| crystal | symmetry | system | method | remark | surface energy σ [J/m2] |
|---|---|---|---|---|---|
| cubic C1 Y2 | Fd$\bar{3}$m | (001) facet, thickness t = 12.8 Å | DFT (LDA) | doubtful: it includes the strain energy of another functional's geometry | 1.15 |
| rhombohedral Ni1 Te1 | R3m | (11$\bar{2}$0) facet, thickness t = 5.2 Å | PET-OMat-S (machine-learned potential) | - | 0.46 |